First-principles data

amorphous gallium-zinc oxide (2:1 Ga:Zn), Zn atom (with a share of the trapped electrons; neighbours O at 1.94, 1.97 and 1.99 Å; nearest metal Ga at 2.49 Å; 2.74 Å from the defect) at interstitial H (charge -1; as a hydroxyl; nearest metals Ga at 2.5 Å, Ga at 2.5 Å, Zn at 2.6 Å, Zn at 2.7 Å and Ga at 3.1 Å)
functional: DFT-r2SCAN
remark: a learned potential made the glass; metals trap two of the electrons, and in HSE06 such forms are almost never as stable as charge +1; includes a lasting rearrangement of the glass
s-electron gain inside the atomic sphere vs. the same atom with no defect: 0.06

amorphous In-Ga-Zn oxide (In:Ga:Zn = 2:2:1), O atom (of a hydroxyl; neighbours Zn at 1.99 Å (which has 4 O), In at 2.17 Å (5 O), In at 2.59 Å (6 O); H at 1.010 Å; 1.01 Å from the defect) at interstitial H (charge +1; as a hydroxyl; nearest metals Zn at 2.4 Å, In at 2.6 Å, In at 2.7 Å, Zn at 2.8 Å and Ga at 2.9 Å)
functional: LAK ΔSCF on r2SCAN geometries
remark: a learned potential made the glass; without the cell's charged background, about 0.2 eV higher per unit of positive charge
EB(O 1s) − ⟨EB(O 1s, defect-free film)⟩: 0.93 eV

the reactant complex of the gas-phase abstraction MoOF4 + SiH3 → MoOF3 + SiH3F, doublet
functional: PW6B95-D3(BJ)//ωB97X-D3(BJ)
remark: not checked against measurements
relative enthalpy ΔH at 298 K (isolated reactants taken as zero): -19.9 kJ/mol

aqueous-phase redox equilibrium [Ru(C6H4O2)(H2O)4]⁺ + e⁻ ⇌ [Ru(C6H4O2)(H2O)4]⁰, ligand, in any protonation state: catecholate
functional: PBE0-D3(BJ)/SMD//B3LYP-D4 with no outer waters and a literature proton hydration energy
remark: the same calculation in ωB97M-V/SMD missed its lab check; the method's mean absolute error on like measurements is 0.38 V
standard reduction potential E° versus the standard hydrogen electrode: -0.46 V

amorphous In-Ga-Zn-O (In:Ga:Zn = 1:3:2), O atom (bonded to 2 Ga and 1 Zn; 3.84 Å from the defect) at interstitial H (charge -1; as H on metal; nearest metals Zn at 1.8 Å, In at 1.8 Å, Ga at 2.6 Å, Zn at 2.9 Å and Zn at 3.0 Å)
functional: LAK on r2SCAN geometries
remark: such values missed their lab check; a learned potential made the glass; usually not the lowest form at this charge
C_Q (e²qQ/h) of ¹⁷O: 5.17 MHz

otherwise H-passivated Si(001)-2×1 surface, reaction SiCl2(g) → SiCl2* (addition to dangling bonds; the Si atom bridges the two sites) at the two atoms of one dimer (bare Si and bare Si), 2.36 nm² cell
functional: transition-state theory on HSE06-D3(BJ)//r2SCAN+rVV10 with a CCSD(T) cluster correction
remark: r2SCAN+rVV10 missed its lab check on barriers; a lower path may exist
lg(k/s⁻¹), adsorbed state → TS, at 400 °C: 4.9
lg(k/s⁻¹), adsorbed state → TS, at 600 °C: 6.6
lg(k/s⁻¹), adsorbed state → TS, at 800 °C: 7.7
lg(k/s⁻¹), adsorbed state → TS, at 1000 °C: 8.4

gaseous AgO, name: silver monoxide
functional: r2SCAN-D4//ωB97X-D3(BJ)
remark: not checked against measurements
vertical ionisation energy (VIE): 9.16 eV
adiabatic ionization energy (AIE): 9.19 eV
vertical electron affinity: 1.37 eV
electron affinity E(optimized neutral) − E(optimized anion): 1.38 eV
anion vertical electron detachment energy (VEDE): 1.46 eV

Rh_5 adsorbed on pristine β-Mo2N(001), lowest form found, unreacted with the surface
functional: DFT-PBEsol
remark: the same calculation in r2SCAN+rVV10 missed its lab check
cluster binding energy per atom vs. separated adatoms on the surface (positive = bound): 0.09 eV
detachment energy of one atom to an isolated adatom: 0.25 eV
energy per atom relative to the bulk metal: 0.58 eV
binding energy per atom relative to free atoms (positive = bound): 6.10 eV

dissociative electron attachment to gas-phase C2H3Cl yielding CH2CCl⁻ + H, parent molecule: chloroethylene
functional: ωB97M-V//ωB97X-D3(BJ)
remark: not checked against measurements
thermochemical threshold at 0 K: 2.88 eV

elementary step Ir(CO)* + * → Ir* + CO* on Ir(111)
functional: optB88-vdW//rev-vdW-DF2
remark: this method puts whole depositions too far uphill
surface reaction energy ΔE, each adsorbate in its own cell: 0.12 eV

the reaction RhCl3* + SiCl3* → RhCl2* + SiCl4* on Si-terminated MnP-type RhSi(011) (axes b < a < c)
functional: optB88-vdW//rev-vdW-DF2
remark: the same calculation in rev-vdW-DF2 missed its lab check; further bonds break past the saddle
transition-state energy relative to the separately adsorbed reactants: 1.06 eV

Si2 W1 (I4/mmm, #139)
functional: PBEsol on rescaled r2SCAN geometries
remark: not checked against measurements
bulk ballistic G/A along [1-10] (T = 300 K): 0.138 ×10¹⁵ S/m²

a-HfO2 on a-InGaZn4O7, Zn atom (bonded to 4 O at 1.95 to 2.06 Å; 3.2 Å from the defect's centre; 1.8 Å into the amorphous InGaZn4O7 from the interface) at an O vacancy with added 2 H (charge +4; 1.2 Å into the amorphous InGaZn4O7 from the interface) in a stack
functional: PBEsol ΔSCF on HSE06 geometries
remark: atoms' shifts narrowly missed their lab check; one small model of the interface; includes a wider rearrangement of the stack; the passivant doesn't stay bonded at the defect
ΔEB(Zn 2p) referenced to the average line position inside the a-InGaZn4O7 layer without the defect: 0.33 eV
Zn 2p core-level shift in the initial-state approximation, relative to the average for atoms inside the amorphous InGaZn4O7 in the absence of the defect: 0.45 eV
final-state contribution to the Zn 2p core-level shift relative to the mean line inside defect-free amorphous InGaZn4O7: -0.12 eV

C (Fd-3m, #227), substitutional Cu impurity, net spin 2 μB at charge +1 and 3 μB at charge 0
functional: DFT-HSE06
remark: the spin is unsure; such energies were too low in their lab check
vertical transition energy for radiative electron capture, initial charge state +1: 4.29 eV
E_abs for electron photoemission to the conduction band from q = 0 (vertical): 4.63 eV
vertical emission energy for radiative hole capture at charge state 0: 0.66 eV
Franck-Condon photoionization energy for hole release from charge +1: 1.00 eV

amorphous indium-gallium oxide (3:1 In:Ga), O atom (bonded to 4 In; 2.90 Å from the defect) at interstitial H (charge +1; as a hydroxyl; nearest metals In at 2.6 Å, In at 2.6 Å, Ga at 2.8 Å, In at 2.8 Å and In at 3.2 Å)
functional: DFT-r2SCAN
remark: such values missed their lab check; a learned potential made the glass; includes a lasting rearrangement of the glass
C_Q (e²qQ/h) of ¹⁷O: -3.12 MHz
asymmetry ηQ of the quadrupole coupling tensor: 0.30

chlorine-terminated m-HfO2(-111) with a Cl surface density of 9.2 nm⁻², reaction Hf* + 4 Cl* + CH4(g) → Hf vacancy + HfCl3(CH3)(g) + HCl(g) at a top Hf atom (originally bonded to 4 O and 3 Cl), 1.31 nm² cell
functional: HSE06-D3(BJ)//r2SCAN+rVV10
remark: r2SCAN+rVV10 missed its lab check on which materials etch; includes the strain of a crowded layer; may include a rearrangement of the surface
overall reaction energy per removed atom: 3.91 eV

Cl interstitial in a monoclinic ZrO2(010) stack sandwiched between TiN(001) electrodes, with 5.5 more O atoms per nm², 2.3 Å from the electrode's outer plane at interface 1, 9.2×10¹³ per cm²
functional: LAK
remark: one site in one model; not checked against measurements
formation energy at the metal gate Fermi level, chemical potential from Cl2 molecules: 0.53 eV

one Au atom on free-standing graphene with a Stone-Wales defect, where it lands
functional: r2SCAN+rVV10
remark: this method missed its lab check; the atom heals the defect
atom-to-midplane distance of the sheet: 2.43 Å

a Si dangling bond (backed by two Si and one O) near the interface of HfSiO4 on Si(001), 0.6 Å into the Si from interface 2, the lower (001) face of Si against HfSiO4, total charge 0, reaction: Si• + H2 → Si-H + H
functional: r2SCAN + transition-state theory with a kT/h prefactor
remark: one path at one site in one model; the released atom ends up bonded, not free; the same calculation in HSE06 missed its lab check
log10(kf/s⁻¹) with zero-point energy correction at 125 °C: 5.0
log10(kf/s⁻¹) with zero-point energy correction at 400 °C: 8.5
common logarithm of the zero-point-corrected back-reaction rate in s⁻¹ at 125 °C: 1.2
common logarithm of the zero-point-corrected back-reaction rate in s⁻¹ at 400 °C: 6.2

amorphous In-Ga-Zn-O (In:Ga:Zn = 1:3:6), O atom (bonded to 1 In, 1 Ga and 1 Zn; 3.11 Å from the defect) at an O vacancy holding one H (charge +1; as H on metal; the missing O was bonded to 2 In, 1 Ga and 1 Zn; nearest metals In at 1.8 Å, Zn at 2.2 Å, Ga at 2.2 Å, In at 2.5 Å and Zn at 3.4 Å)
functional: LAK on r2SCAN geometries
remark: such values missed their lab check; a learned potential made the glass; includes a lasting rearrangement of the glass
C_Q (e²qQ/h) of ¹⁷O: 4.18 MHz

Si2 Zr1 (Cmcm, #63), 0.2 at.% excess Si
functional: r2SCAN + dilute-defect thermodynamics
remark: this method missed its lab check on diffusion in compounds; a lower path may exist
effective diffusion activation energy along [100] at 300 °C, Zr vacancy mechanism, sum of formation and migration energies: 5.01 eV
total effective activation energy Qa for diffusion parallel to the a axis by the Si antisite/vacancy defect pair at 300 °C, sum of formation and migration terms: 2.90 eV
total effective activation energy Qa for diffusion parallel to the a axis by the Zr antisite/vacancy defect pair at 300 °C, sum of formation and migration terms: 8.85 eV
effective activation energy for divacancy-mediated diffusion along the a axis at 300 °C (formation + migration): 4.18 eV
total effective diffusion barrier (formation + migration) for Zr_i along [100] at 300 °C: 8.03 eV

monoclinic ZrO2 (P21/c, #14), N-on-O substitution, in its lowest form at each charge
functional: DD-r2SCAN
remark: the supercell may bias an open shell's anisotropy; not checked against measurements
rate of change of the formation energy with equibiaxial tensile strain in (001), charge +4, Fermi level at the top of the valence band: 26 meV/%
∂E_form/∂ε for [100] uniaxial loading with free lateral relaxation, tensile strain positive, charge +4, Fermi energy at the VBM: 11 meV/%

Y,F-codoped monoclinic Hf0.5Zr0.5O2 (P21/c) with Y on 6.25% of cation sites and F on 3.12% of anion sites, stress-free, one quasi-random Hf15Zr15Y2O62F2 cell
functional: DFT-r2SCAN
remark: not checked against measurements
pseudocubic short-axis length: 5.164 Å
pseudocubic lattice parameter bpc, with apc ≤ bpc ≤ cpc: 5.215 Å
largest of the three pseudocubic cell lengths: 5.333 Å

a-Al2O3 with an OH site density of 7.2 sites/nm², reaction O-H* + TiCl4 → O-TiCl3* + HCl, 1.11 nm² cell
functional: rev-vdW-DF2//r2SCAN+rVV10
remark: not checked against measurements; one patch of a glass that a learned potential made; other bonds change too; the slab has a lower form
reaction energy to the adsorbed products, relative to the separated reactants: -1.11 eV
energy of the separated products relative to the separated reactants: -0.73 eV
desorption energy of the gaseous by-product: 0.38 eV

gas-phase dissociative electron attachment e⁻ + HfEt(NMe2)2 → Hf(NMe2)2 + C2H5⁻
functional: B2GP-PLYP-D3(BJ)//ωB97X-D3(BJ)
remark: not checked against measurements
thermochemical threshold at 0 K: 3.02 eV

rutile TiO2 with 2 La for Ti and 2 Cl for O in 8 formula units, lowest arrangement found, stress-free, space group P1, the ideal rutile cell's axes a ≤ b
functional: DFT-PBEsol
remark: not checked against measurements; the rutile cell is probably only metastable; the rutile cell is partly reconstructed; undoped rutile TiO2 comes out much too soft; includes local shifts around the defects
average polar displacement of Ti along a: 0.075 Å
average Ti polar off-centering along b: 0.068 Å
mean polar off-centring of titanium along the c axis: 0.102 Å
ionic polarization calculated from formal charges: 18.1 μC cm⁻²

YVB4 (Pbam), r2SCAN structure, axes c < a < b
functional: r2SCAN + Boltzmann transport with a constant mean free path
remark: this method missed its lab check; the bands' parts of the mean Hall coefficient nearly cancel, so unequal scattering could change even its sign; so anisotropic that a polycrystal's value can lie far from the mean
apparent carrier conc. n_Hall at 295 K (from magnitude of avg. RH): 0.680 ×10²² cm⁻³
Hall mobility at 295 K normalized to a 1 nm mean free path: 2.13 cm² V⁻¹ s⁻¹

the gas-phase reaction cod → cyclo[CH2CHCHCH2CHCHCHCH] + H2, cod: 1,5-cyclooctadiene
functional: transition-state theory on r2SCAN-D4//PBE0-D3(BJ) with Lindemann falloff
remark: the same calculation in ωB97M-V missed its lab check on main-group rates
lg(k/s⁻¹) at 300 °C in 100 Pa of N2: -10.1

t-ZrO2:Sm (P42/nmc) with 12.5% Sm on the cation sublattice and 3.12% charge-compensating V_O on the O sublattice, stress-free, one quasi-random Zr28Sm4O62 cell
functional: DFT-r2SCAN
remark: the same calculation in r2SCAN+rVV10 missed its lab check; a more distorted form of the stress-free polar phase is lower
ΔE vs. Pca2_1: -46.8 meV per formula unit

bixbyite In2O3 (Ia-3), As on O's site, charge +1, atom: In with 4 O at 2.08 to 2.18 Å and 1 As at 2.40 Å, 2.4 Å from the defect
functional: PBEsol ΔSCF on r2SCAN geometries
remark: such values missed their lab check, which had only other elements
In 3d XPS chemical shift vs. the equivalent site in the defect-free crystal: 0.34 eV
In 3d core-level shift with respect to the site-averaged pristine bulk value: 0.35 eV

gas-phase dissociative ionization e⁻ + MgCpH → MgCp⁺ + H + 2 e⁻
functional: CCSD(T)//ωB97X-D3(BJ)
remark: not checked against measurements
thermochemical threshold at 0 K: 9.59 eV

neutral Hf atom interacting with a neutral Bi atom in vacuum, lowest electronic state found, spin-unrestricted
functional: scalar-relativistic r2SCAN
expectation value of S² at a separation of 1.6 Å: 0.96
expectation value of S² at a separation of 1.8 Å: 1.14
expectation value of S² at a separation of 2 Å: 0.84
expectation value of S² at a separation of 2.2 Å: 0.77
expectation value of S² at a separation of 2.4 Å: 0.79